r²SCAN predicts that PbThMo<sub>10</sub>Re<sub>2</sub>Se<sub>4</sub>S<sub>12</sub> in No. 2 has a compression modulus of 89 GPa. r²SCAN gives ordered Hf<sub>0.5</sub>Ti<sub>0.5</sub>Nb in No. 216 a compression modulus of 128 GPa. r²SCAN+rVV10 predicts that Li<sub>4</sub>Ir<sub>3</sub>F in No. 194 has a compression modulus of 150 GPa. r²SCAN gives RuVO<sub>4</sub> in No. 14 a compression modulus of 223 GPa. r²SCAN gives Hf6WO6N6 in R-3 a compression modulus of 252 GPa. r²SCAN predicts that Cu3AlTe2I2 in P-4m2 has a compression modulus of 49 GPa. r²SCAN gives LiCu<sub>2</sub>S<sub>2</sub> in No. 122 a compression modulus of 79 GPa. r²SCAN gives Y5Os2Si in I4/mcm a compression modulus of 67 GPa. r²SCAN predicts that perovskite cadmium metastannate has a compression modulus of 186 GPa. In the lab, CdSnO3 (phase not stated) shows a bulk modulus of 185 GPa. r²SCAN gives In<sub>7</sub>SnO<sub>12</sub> in No. 148 a compression modulus of 162 GPa. r²SCAN gives AgGeTaO5 in C2/c a compression modulus of 101 GPa. r²SCAN gives Tm<sub>3</sub>S<sub>4</sub> in No. 12 a compression modulus of 75 GPa.